First-principles data

1. the reaction CH2NH2* → CH2NH* + H* on Si-terminated hexagonal MoSi2(10-11): RPBE//rev-vdW-DF2 (remark: not checked against measurements; the surface itself rearranges) ΔE_rxn (species adsorbed separately) -0.32 eV
2. bare molybdenum(110), reaction MoCl5 → MoCl4* + Cl* at a full inhibitor layer of thiophene (bound by thiophene → C4H4S*; 2.6 per nm²), less one molecule per cell,, 1.54 nm² surface unit cell: rev-vdW-DF2//r2SCAN+rVV10 (remark: not checked against measurements) energy of the adsorbed products relative to the separated reactants -6.61 eV
3. SiH2I2* → SiH2I* + I* on Si-terminated CoSi2(111) with 16.1 Si/nm² preadsorbed, 1.12 nm² surface supercell: r2SCAN+rVV10//rev-vdW-DF2 (remark: not checked against measurements) ΔE_rxn (species adsorbed separately) -1.27 eV
4. H-capped silicon (100)-(2×1) surface, one H on each atom of the dimers, reaction EtOH → OEt* + H* (by O-H scission, opening one of the surface's Si-Si bonds; EtOH = ethanol), 1.18 nm² surface unit cell: HSE06-D3(BJ)//r2SCAN+rVV10 (remark: not checked against measurements) energy of the adsorbed products relative to the separated reactants -0.84 eV
5. bare TiN(100), reaction Mo(NtBu)2(NMe2)2 → Mo(NtBu)2(NMe2)* + NMe2* (Mo(NtBu)2(NMe2)2 = bis(tert-butylimido)bis(dimethylamido)molybdenum) at a full inhibitor layer of ethanol (bound by EtOH → C2H5O* + ½ H2; 6.7 per nm²), less one molecule per cell,, 1.78 nm² cell: optB88-vdW//r2SCAN+rVV10 (remark: not checked against measurements; a product has no bond to the surface, and might desorb) energy of the adsorbed products relative to the separated reactants 0.34 eV
6. reaction C6H6* → cyclo[CCHCHCHCHCH]* + H* on Si-terminated C54-TiSi2(111) precovered with 18.4 Si per nm², 1.36 nm² surface supercell: optB88-vdW//rev-vdW-DF2 (remark: not checked against measurements; the surface itself rearranges; the layer rearranges into a lower form than its reference; an adsorbed state may be short-lived; the layer is metastable) ΔE_rxn (species adsorbed separately) -1.89 eV
7. surface reaction chain-C6(ads) → 2 CCC(ads) on Rh(111), chain-C6: a chain of bare carbon atoms: RPBE//rev-vdW-DF2 (remark: not checked against measurements) ΔE_rxn (species adsorbed separately) 0.28 eV
8. the reaction RuO(PhEt)* → Ru(PhEt)* + O* on Ru(10-11), PhEt: ethylbenzene: rev-vdW-DF2 (remark: this method puts whole depositions too far uphill) ΔE_rxn (species adsorbed separately) -0.18 eV
9. surface reaction CH3CH2CH_ads → CH3CH2C_ads + H_ads on CoSi(100), Co/Si termination: r2SCAN+rVV10//rev-vdW-DF2 (remark: not checked against measurements; the slab's lower magnetic state isn't used) ΔE_rxn (species adsorbed separately) 0.18 eV
10. CHC* dissociation into CH* and C* on the Si-terminated Mo5Si3(110) surface: rev-vdW-DF2 (remark: not checked against measurements) ΔE_rxn (species adsorbed separately) 0.31 eV
11. Al–CH3 scission step Al[MeC(NMe)2](CH3)* → Al[MeC(NMe)2]* + CH3* on Al3Sc(111) (Al/Sc-terminated), Me-amd: N,N'-dimethylacetamidinate: r2SCAN+rVV10//rev-vdW-DF2 (remark: this method puts whole depositions too far uphill) ΔE_rxn (species adsorbed separately) 0.25 eV
12. a-HfO2 with an OH site density of 6.7 sites/nm², reaction HfCl4 → HfCl3* + Cl* at a full inhibitor layer of butylphosphonic acid (bound by BuPO3H2 + OH* → PC4H10O3* + H2O; 3.3 per nm²), 1.19 nm² surface unit cell: rev-vdW-DF2//r2SCAN+rVV10 (remark: not checked against measurements; one patch of a glass that a learned potential made) energy of the adsorbed products relative to the separated reactants -0.98 eV